DFT results

transition state for Si(OCH$_3$)$_3$(CH$_2$CH$_2$CH$_3$) + Si(OH)(OSiH$_3$)$_3$ → Si(OCH$_3$)$_2$(CH$_2$CH$_2$CH$_3$)(OSi(OSiH$_3$)$_3$) + CH$_3$OH in the gas phase, singlet path; second reactant: a molecular model of a lone silanol; surface modeled: silica by ωB97X-D3(BJ) => magnitude of the imaginary frequency 858 cm-1, total Hirshfeld charge on the first reactant's atoms 0.14 e
gas-phase reaction MoCl5(NCMe) → MoCl5 + MeCN, NCMe: acetonitrile by a collision-limit estimate on PBE0-D3(BJ) (remark: not checked against measurements) => log10 of an upper bound on the high-pressure rate constant in s⁻¹ (200 °C) 11.0, log10 of an upper bound on the high-pressure rate constant in s⁻¹ (300 °C) 12.2, log10 of an upper bound on the high-pressure rate constant in s⁻¹ (400 °C) 13.0
amorphous Ga-Zn oxide (Ga:Zn = 5:1), O atom (bonded to 3 Ga and 1 Zn; 2.92 Å from the defect) at an O vacancy holding one H (charge +1; as H on metal; the missing O was bonded to 3 Ga; nearest metals Ga at 1.8 Å, Ga at 2.2 Å, Ga at 2.4 Å, Ga at 3.3 Å and Ga at 3.5 Å) by DFT (r2SCAN) (remark: such values missed their lab check; a learned potential made the glass) => quadrupole coupling C_Q of ¹⁷O 2.59 MHz, field-gradient asymmetry η 0.80
Si$_4$O$_5$N$_2$/Si(001), Si dangling bond (backed by three Si, a model of the Pb1 centre) near the interface, 1.0 Å into the Si from interface 2, total charge 0, reaction: Si-H + H2O → Si-OH + H2 by r²SCAN+rVV10 (remark: one path at one site in one model; the bonds that change differ from those named; the products have a lower arrangement; not checked against measurements) => reverse barrier 1.46 eV, reaction energy (final less initial state) 0.63 eV
clean GaAs(001)-c(4×4)β, neutral Si atom on Ga's site, 1.28 nm² cell by r²SCAN+rVV10 => mean length of the Si atom's bonds to the host (in the third atomic layer) 2.38 Å, mean length of the Si atom's bonds to the host (in the fifth atomic layer) 2.39 Å, mean length of the Si atom's bonds to the host (in the seventh atomic layer) 2.38 Å, mean length of the Si atom's bonds to the host (in the ninth atomic layer) 2.39 Å
diamond cubic Si, Sb$_{\mathrm{Si}}$–N$_{\mathrm{i}}$ complex, charge +1, Cs symmetry by HSE06 at r²SCAN's lattice => mean distance from N to 3 Si neighbours (for the defect's N, 64-site cell, one k-point) 1.738 Å
amorphous HfO$_2$ surface with an OH density of 6.7 nm⁻², reaction CF3COOH → O2CCF3* + H*, 1.19 nm² cell, gas at 10 Pa by transition-state theory on ωB97M-V//r²SCAN+rVV10 (remark: r2SCAN+rVV10 missed its lab check on sticking probabilities; no saddle was found; one patch of a glass that a learned potential made; other bonds change too; the product can fall back, so it assumes a further step that takes 1 s) => log10 of the net rate per site in s⁻¹, ignoring competing reactions (150 °C) 4.4, log10 of the net rate per site in s⁻¹, ignoring competing reactions (250 °C) 2.3, log10 of the net rate per site in s⁻¹, ignoring competing reactions (350 °C) -0.3, log10 of the net rate per site in s⁻¹, ignoring competing reactions (450 °C) -2.1
gas-phase reaction ZrI(NMe2)3 → Zr(NMe2)3 + I by a collision-limit estimate on CCSD(T)//PBE0-D3(BJ) (remark: not checked against measurements) => log10 of an upper bound on the high-pressure rate constant in s⁻¹ (200 °C) -26.4, log10 of an upper bound on the high-pressure rate constant in s⁻¹ (300 °C) -18.8, log10 of an upper bound on the high-pressure rate constant in s⁻¹ (400 °C) -13.5
InGaZnO4 (R3m) with Ta on 6.25% of the Ga sites (7.7×10²⁰ cm⁻³), crystal with Ga and Zn in separate layers, periodic array of neutral dopants, at the undoped r2SCAN lattice, no spin-orbit coupling by DFT (r2SCAN) (remark: the same calculation in HSE06 missed its lab check) => optical effective mass along c (undoped host with as many electrons in rigid bands) 0.606 m_e, optical effective mass perpendicular to c (undoped host with as many electrons in rigid bands) 0.458 m_e
antipolar orthorhombic (Pbca) HfO2 with La on 6.25% of the cation sites, Al on 6.25% of the cation sites and compensating vacancies on 3.12% of the O sites, stress-free, one quasi-random Hf28La2Al2O62 cell by HSE06 on r²SCAN+rVV10 geometries (remark: not checked against measurements; the polar phase is strongly distorted) => energy relative to the polar Pca21 phase 0.2 meV per formula unit
wurtzite ZnS with Ca on 16.7% of the cation sites, stress-free, one quasi-random Zn40Ca8S48 cell, single domain by r²SCAN+rVV10 (remark: not checked against measurements) => elastic constant C11 96 GPa, elastic constant C12 57 GPa, elastic constant C13 48 GPa, elastic constant C33 83 GPa, elastic constant C44 21 GPa
gas-phase reaction Al(CH3)3 + cyclo[OSiH2OSiH2] → Al(OSiH2OSiH2CH3)(CH3)2, second reactant: a molecular model of a siloxane ring of two Si; surface modeled: silica by PW6B95-D3(BJ)//ωB97X-D3(BJ) (remark: not checked against measurements; the new group bends back onto the metal, which a surface may not allow) => reaction enthalpy at 298 K -196.5 kJ/mol
180° ferroelectric domain wall lying in the (10$\bar{1}$0) plane of wurtzite Al$_{0.917}$La$_{0.083}$N, the zigzag inversion boundary IDB*, one random arrangement of 216 sites by PBEsol on r²SCAN+rVV10 geometries (remark: not checked against measurements) => wall energy 160 mJ/m², mean barrier for the wall to move one step, held flat 510 mJ/m²
Ru(0001), with a quarter layer of O in hcp hollows (2×2), C atom (in CH3; bonded to 3 H, and to Ru of the surface; one of 2 alike) of reacted InMe3 (split into CH3In (on Ru) and 2 × CH3 (on Ru)), coverage 0.99 per nm² by RPBE ΔSCF on r²SCAN+rVV10 geometries (remark: its lab check passed, but had no case like this; other products may be lower) => core-level C 1s binding energy (from the Fermi level, calibrated to one measured line) 282.67 eV
amorphous Ga-Zn oxide (Ga:Zn = 1:5), O atom (of a hydroxyl; neighbours Ga at 1.89 Å (which has 4 O), Zn at 1.96 Å (4 O); H at 0.988 Å; 0.99 Å from the defect) at interstitial H (charge +1; as a hydroxyl; nearest metals Ga at 2.3 Å, Zn at 2.6 Å, Ga at 2.7 Å, Zn at 2.9 Å and Zn at 3.1 Å) by DFT (r2SCAN) (remark: such values missed their lab check; a learned potential made the glass) => quadrupole coupling C_Q of ¹⁷O -5.59 MHz, field-gradient asymmetry η 0.84
zinc-blende GaAs (space group F-43m), Si on Ga's site next to a vacancy of As, net spin 1 μB at charge +1 and 0 μB at charge 0 by hybrid DFT (HSE06) (remark: one charge is never the lowest (negative U); such energies were too low in their lab check) => vertical emission energy if radiative (electron capture at charge +1) 0.75 eV, vertical photoionization energy (electron release from charge 0) 1.31 eV, vertical photoionization energy (hole release from charge +1) 0.60 eV
amorphous In-Ga oxide (In:Ga = 1:1), Ga atom (bonded to 4 O; 3.37 Å from the defect) at an O vacancy holding two H (charge +2; as one H on metal and a hydroxyl; the missing O was bonded to 2 In and 1 Ga; nearest metals Ga at 1.9 Å, In at 2.3 Å, In at 2.3 Å, Ga at 3.6 Å and In at 3.7 Å) by DFT (r2SCAN) (remark: not checked against measurements; a learned potential made the glass; without the cell's charged background, about 0.2 eV higher per unit of positive charge; with the core hole its sign may differ) => initial-state Ga 1s binding-energy shift (relative to its element's mean in the defect-free film) 0.62 eV, initial-state Ga 1s binding-energy shift (relative to the same atom without the defect) 0.32 eV
amorphous indium gallium zinc oxide with an atomic ratio of In:Ga:Zn = 1:1:2, In atom (bonded to 6 O at 2.13 to 2.37 Å), defect-free, quenched sample 3 by LAK on r²SCAN geometries (remark: such values missed their lab check, which had only other elements; a learned potential made the glass) => quadrupole coupling C_Q of ¹¹⁵In -125 MHz
ion-pair dissociation of gaseous Hf(OH) into Hf⁺ and OH⁻ by electron impact by CCSD(T)//ωB97X-D3(BJ) (remark: not checked against measurements; an atom's spin-orbit lowering may be too small) => thermochemical threshold energy at 0 K 10.39 eV
*CH$_2$C(O)CHC(O)CHO → *CH$_2$C(O)CHC(O)CO + *H over Cu(111) by harmonic transition-state theory on rev-vdW-DF2 (remark: this method missed its lab check on barriers) => log10 of the forward rate constant in s⁻¹ (200 °C) 4.9, log10 of the forward rate constant in s⁻¹ (300 °C) 6.4, log10 of the forward rate constant in s⁻¹ (400 °C) 7.4, log10 of the backward rate constant in s⁻¹ (300 °C, per site at unit coverages) 9.5
gaseous (tert-butylimido)tris(ethylmethylamido)tantalum (Ta(NtBu)(NEtMe)3), N atom (bonded to 2 C and Ta; one of 3 alike), isolated molecule by HSE06 ΔSCF on r²SCAN+rVV10 geometries (remark: its lab check passed, but lacked some of these elements) => core-level N 1s binding energy (from the vacuum level, calibrated to one measured line) 403.01 eV, core-level N 1s binding-energy shift (relative to N bonded to 3 H in gaseous NH3) -2.51 eV
α-cristobalite SiO2(101) with 4.9 single silanols per nm², surface O atom (bonded to H and Si, and to Y of the adsorbate; 0.1 Å above the adsorbate-free surface's top heavy atom) beside intact adsorbed Y(MeCp)3, coverage 0.61 per nm² by r²SCAN on r²SCAN+rVV10 geometries => Bader charge of O (ground state) -1.50 e, Bader charge of O (with the core hole, counting its charge) -0.92 e
Sn_i in amorphous Ta$_{50}$Si$_{20}$N$_{30}$, relaxed from the largest voids, mean over sites by DFT (r2SCAN) (remark: not checked against measurements; a learned potential made the glass) => solution energy (against bulk Sn) 1.72 eV
Pt(MeCp)Me3 adsorbed on bare amorphous InGaZnO4, coverage 0.86 per nm², intact by ωB97M-V//r²SCAN+rVV10 (remark: not checked against measurements; one small patch, and a learned potential made the glass) => adsorption energy (negative if bound) -1.50 eV